compound, symmetry, case, method, remark, result
Nd2SbO2, I4/mmm, +1% biaxial strain parallel to (110), PET-OMat-S (machine-learned potential), -, E_strain 1.891 meV atom⁻¹; avg. in-plane stress (+ = tension) 1.343 GPa
ZnCdTe2, R3m, [11-20] axis strained uniaxially by +2%, bond-order (force field), -, E_strain 1.917 meV atom⁻¹; uniaxial stress (tension positive) 0.981 GPa
Ga6AsN5, P31m, +1.6% biaxial strain in the (0001) plane, SevenNet-0 (machine-learned potential), -, E_strain 3.670 meV atom⁻¹; avg. in-plane stress (+ = tension) 2.642 GPa
Zn3PbSe2Te2, Cm, -2.4% biaxial strain parallel to (010), PBEsol, -, E_strain 6.608 meV atom⁻¹; avg. in-plane stress (+ = tension) -1.483 GPa
TaTiSr2O6, P4/mmm, [110]–[001] shear strain: +1.5%, PET-OMat-S (machine-learned potential), -, E_strain 0.710 meV atom⁻¹; τ_shear 1.155 GPa
GaBP2, P-4m2, -3% biaxial strain in the (001) plane, PET-MAD-S 1.6 (machine-learned potential), -, E_strain 20.98 meV atom⁻¹; avg. in-plane stress (+ = tension) -7.489 GPa
In3GaO6, Cm, +0.8% biaxial strain parallel to (001), PBE, -, E_strain 0.553 meV atom⁻¹; avg. in-plane stress (+ = tension) 1.046 GPa
2H-silicon, -, -1.5% biaxial strain parallel to (0001), MACE-MPA-0 (machine-learned potential), -, E_strain 6.108 meV atom⁻¹; avg. in-plane stress (+ = tension) -3.244 GPa
Rb3CsSe6, Cm, "-4.5% (001) biaxial strain, out-of-plane dimension fixed", MACE-MPA-0 (machine-learned potential), doubtful: it relaxed to a cell whose proportions differ from the given one's by over 8%, E_strain 16.75 meV atom⁻¹; avg. in-plane stress (+ = tension) -1.784 GPa
rocksalt terbium arsenide, -, -2.25% biaxial strain parallel to (001), SCAN, doubtful: it includes the strain energy of another functional's geometry, E_strain 34.20 meV atom⁻¹
Al2InGa2N5, R3m, -1% biaxial strain parallel to (0001), PBE, -, E_strain 3.372 meV atom⁻¹; avg. in-plane stress (+ = tension) -5.608 GPa
NiCo3Si8, Pmmm, "+3% (001) biaxial strain, out-of-plane dimension fixed", PET-OMAD-S (machine-learned potential), -, E_strain 26.56 meV atom⁻¹; avg. in-plane stress (+ = tension) 10.02 GPa